DFT results

| compound | space group | case | method | remark | result | experimental value |
|---|---|---|---|---|---|---|
| tetragonal Sb$_4$Sc$_2$Zn | P$\bar{4}$m2, tetragonal | under biaxial strain of -1.6% in the (001) plane | vdW-DF2 | - | volume 27 Å³/atom | - |
| L10 RhV | - | - | r2SCAN | - | elastic constant C13 184.6 GPa; elastic constant C33 399.8 GPa; elastic constant C44 123.3 GPa; Poisson's ratio (Hill average) 0.325; longitudinal speed of sound in a polycrystal 6.375 km/s; transverse speed of sound in a polycrystal 3.246 km/s | - |
| Pd4NiAgSn2 | P4/nmm | on the lattice of Pd4AgAuSn2 | r2SCAN | - | mean distance to the nearest neighbour 2.772 Å; mean distance from the Ni site to its 8 nearest neighbours 2.738 Å | - |
| In3GaNPAs2 | Cm | - | r2SCAN | - | density 5.596 g/cm³; mean distance to the nearest neighbour 2.245 Å; lattice constant a 7.982 Å; lattice constant b 8.068 Å; lattice constant c 6.849 Å; β of the conventional cell 125.0 ° | - |
| Mn3FeCo2 | P4/mmm | - | MACE-MPA-0 (machine-learned potential) | - | formation energy 0.0 eV/atom | - |
| C7H7BrN2S | P-1 | at 3 GPa | HSE06+D3 | - | theoretical band gap 4.2 eV | - |
| Ir4AgCu | Amm2 | - | vdW-DF2 | - | density of states within about 0.2 eV of the Fermi level 1.245 states/eV per atom | - |
| rhombohedral F$_6$MoNi | R$\bar{3}$, rhombohedral | - | r2SCAN | - | formation energy -2.5 eV/atom | - |
| monoclinic AuS (gold monosulfide) | P2$_1$/c, monoclinic | - | r2SCAN | doubtful: two programs disagree under PBEsol | mean distance to the nearest neighbour 2.331 Å | - |
| tetragonal Ga$_5$IrZr | P4/mmm, tetragonal | under biaxial strain of -2% in the (001) plane | r2SCAN | - | density of states within about 0.2 eV of the Fermi level 0.321 states/eV per atom; mean in-plane stress, positive in tension -4.152 GPa | - |
| hexagonal yttrium disilicide | - | - | HSE06 | - | density of states within about 0.2 eV of the Fermi level 0.510 states/eV per atom; mean Fermi velocity 8.423 10⁵ m/s | - |
| NdScOS2 | P4/nmm | - | PBEsol | - | density 4.910 g/cm³; mean distance to the nearest neighbour 2.390 Å; lattice constant a 3.752 Å; lattice constant c 12.94 Å; mean distance from the Nd site to its 4 nearest neighbours 2.262 Å | - |
| Sn2MoHfSe8 | C2/m | (010) in-plane biaxial strain of -2.25% | r2SCAN-L | - | theoretical band gap 0.0 eV | - |
| tetragonal NbF$_5$ (niobium(V) fluoride) | P4/n, tetragonal | - | optB88-vdW | - | mean electron effective mass 2.98 m_e | - |
| rhombohedral LaMg$_2$O$_6$Ta | R$\bar{3}$, rhombohedral | +3% strain applied along the [11$\bar{2}$0] axis | r2SCAN | - | energy relative to the unstrained cell 7.723 meV/atom; uniaxial stress, positive in tension 6.643 GPa | - |
| Li2USe3 | C2/m | - | SevenNet-0 (machine-learned potential) | - | formation energy -1.2 eV/atom | - |
| tetragonal Co$_2$CuTa$_3$ | P4/mmm, tetragonal | - | MACE-MPA-0 (machine-learned potential) | - | formation energy 0.0 eV/atom | - |
| coesite (silicon(IV) oxide) | C2/c, monoclinic | under biaxial strain of +1% in the (100) plane | r2SCAN | - | hole mass (harmonic mean over directions) 4.451 m_e; median energy of the optical transitions 14.31 eV; energy relative to the unstrained cell 1.256 meV/atom; mean in-plane stress, positive in tension 2.161 GPa | - |
| TiVRh | P2/c | at 5 GPa | r2SCAN | - | longest distance from Ti to its first shell of neighbours 3.221 Å; change in volume -2.538 % | - |
| cubic ClLi$_6$O$_5$P | F$\bar{4}$3m, cubic | - | HSE06 | - | onset of strong absorption (10 per μm) 8.298 eV; reflectance at 589 nm 5.167 %; refractive index at 589 nm 1.588; extinction coefficient at 589 nm 0.000; refractive index at 193 nm 1.765; extinction coefficient at 193 nm 0.000 | - |
| orthorhombic Cu$_4$GeS$_8$SiZn$_2$ | Amm2, orthorhombic | - | MS1 | doubtful: it includes the strain energy of another functional's geometry | formation energy -0.5 eV/atom | - |
| monoclinic Hf$_2$Se$_4$Te$_2$V | Cm, monoclinic | - | LDA | - | net magnetic moment 0.1 μB/atom | - |
| hexagonal CuGdO$_2$ | P6$_3$/mmc, hexagonal | - | PBEsol | - | lattice constant a 3.590 Å; lattice constant c 11.28 Å; density 6.668 g/cm³; mean distance to the nearest neighbour 1.928 Å | - |
| trigonal Hg$_3$S$_2$Se$_4$Zn$_3$ | P3m1, trigonal | - | PET-MAD-S 1.6 (machine-learned potential) | - | lowest optical phonon at the zone centre (negative if imaginary) 16.85 cm⁻¹ | - |
| EuSrTi2O6 | I-42m | - | OFR2 | doubtful: it includes the strain energy of another functional's geometry | formation energy -3.3 eV/atom | - |
| 87R-carborundum | R3m, rhombohedral | under biaxial strain of +2.4% in the (0001) plane | mBEEF | doubtful: the result may have an error that comes from the set-up or the analysis | hole mass (harmonic mean over directions) 0.509 m_e | SiC (6H, P63mc): hole mass = 1 m_e (p-type, Hall measurements) |
| rhombohedral AlBr$_6$GaPb | R3, rhombohedral | - | rev-vdW-DF2 | - | mean electron effective mass 0.45 m_e | - |
| triclinic C$_4$H$_5$N$_3$O$_5$ | P$\bar{1}$, triclinic | - | rVV10 | doubtful | hole mass (harmonic mean over directions) 3.525 m_e | - |
| tetragonal CuPd$_5$ | P4/mmm, tetragonal | - | r2SCAN | - | density of states within about 0.2 eV of the Fermi level 1.632 states/eV per atom | - |
| Pt3Co5Pd2 | P3m1 | - | EAM (force field) | - | lowest optical phonon at the zone centre (negative if imaginary) 28.76 cm⁻¹ | - |
| cubic C$_4$H$_{12}$Br$_4$FeP | F$\bar{4}$3m, cubic | pressurized to 2 GPa | LDA | - | theoretical band gap 0.7 eV | - |
| MgCuP | P4/nmm | - | HSE12 | - | elastic Debye temperature 458.6 K | - |